{"formula": "SiHI2–H bond-breaking step SiH2I2* → SiHI2* + H* on Si-terminated t-WSi2(112) with 4.8 CH3 nm⁻² preadsorbed", "case": "1.24 nm² cell", "xc": "r²SCAN+rVV10//rev-vdW-DF2", "remark": "the same calculation in rev-vdW-DF2 missed its lab check on clean surfaces' barriers; the surface itself rearranges; the layer rearranges into a higher form than its reference, and a lower one may exist", "intrinsic activation energy of the surface step, from the adsorbed reactant [eV]": 1.22, "reverse activation barrier from the separately adsorbed products [eV]": 1.54, "apparent activation barrier, referenced to the gas-phase reactant [eV]": 0.86}
{"formula": "gaseous OsO2Cl2", "case": "name: dichlorodioxoosmium", "xc": "binary-encounter-Bethe (BEB) theory on G0W0 levels//ωB97X-D3(BJ)", "remark": "not checked against measurements", "peak electron-impact TICS [Å²]": 14.2, "electron energy at the ionization cross section maximum [eV]": 80}
{"formula": "a-In–Ga–Zn–O with cation ratio In:Ga:Zn = 3:1:1", "case": "O atom (bonded to 4 In; 3.20 Å from the defect) at an O vacancy (charge 0; the missing O was bonded to 4 In; nearest metals In at 1.8 Å, In at 2.1 Å, In at 2.4 Å, In at 2.6 Å and In at 3.8 Å)", "xc": "r²SCAN", "remark": "such values missed their lab check; a learned potential made the glass", "NQCC C_Q for ¹⁷O [MHz]": 2.72, "quadrupolar asymmetry parameter ηQ": 0.86}
{"formula": "initially bare amorphous InGaZnO4, then modified (O replaced by 2 Br: 0.9 per nm²)", "case": "recoil ejection of ZnBr from the surface, kick along the outward normal to the group ZnBr as a whole with ligands that it shared with its neighbours, which has 2 Zn-O, 1 Zn-Br and 1 Br-Zn bonds to the surface and whose Zn lies 1.53 Å below the highest atom, 1.16 nm² cell at 0 K, one trajectory after a recoil of 12.58 eV", "xc": "r²SCAN molecular dynamics", "remark": "a learned potential made the glass", "sum of the sphere-projected local magnetic moments on the ZnBr at 14.11 fs [μ_B]": 0.00, "sum of the sphere-projected local magnetic moments on the ZnBr at 25.51 fs [μ_B]": 0.00, "sum of the sphere-projected local magnetic moments on the ZnBr at 39.84 fs [μ_B]": 0.00, "sum of the sphere-projected local magnetic moments on the ZnBr at 55.27 fs [μ_B]": 0.00, "sum of the sphere-projected local magnetic moments on the ZnBr at 71.54 fs [μ_B]": 0.00, "sum of the sphere-projected local magnetic moments on the ZnBr at 88.47 fs [μ_B]": 0.00}
{"formula": "α-quartz O2Si", "sg": "P3221", "case": "pair made of substitutional Hf on the Si site and substitutional F on the O site, charge 0, spin 1/2, about C1 symmetry", "xc": "DD-PBE0 on HSE06 geometries", "remark": "this charge is never the stable one", "total spin population on the F atoms [electrons]": 0.13, "total spin population on the Hf atoms [electrons]": 0.15, "total spin population on the O atoms [electrons]": 0.23, "total spin population on the Si atoms [electrons]": 0.49}
{"formula": "shorted capacitor with N-ended TiN(111) electrodes on both sides of monoclinic (P21/c) ZrO2 (001)", "case": "8 cation planes thick, clamped to the polar phase's lattice, twofold axis a along the polar phase's long axis, rock-salt TiN strained to fit the film, abrupt single-domain model", "xc": "r²SCAN+rVV10", "remark": "not checked against measurements; the film didn't stay uniform, so its phase and any polarization are only the starting ones; an electrode reconstructed; an electrode reconstructed in the reference capacitor", "total energy of the capacitor minus that of its polar-film counterpart [meV per formula unit]": -19}
{"formula": "6-atom Fe cluster on TiN(111) capped by 1 ML O occupying the N sites of the following layer", "case": "lowest form found, unreacted with the surface", "xc": "RPBE", "remark": "the same calculation in r2SCAN+rVV10 missed its lab check; an idealized termination", "energy gain per atom on clustering of isolated adatoms (positive if clustering is favorable) [eV]": 0.41, "energy per atom above the bulk-metal reference [eV]": 1.56, "Eb = (E_slab + n E_atom − E_cluster/slab)/n [eV]": 2.71, "dissociation energy into adsorbed 4-atom and 2-atom clusters [eV]": 1.91}
{"formula": "wurtzite GaN", "sg": "P63mc", "case": "pair made of interstitial N and substitutional B on the Ga site, charge +3, Cs symmetry, local vibrational mode: the 3rd highest of 13", "xc": "PBEsol at r²SCAN's lattice", "mode frequency (harmonic) [cm^-1]": 1162}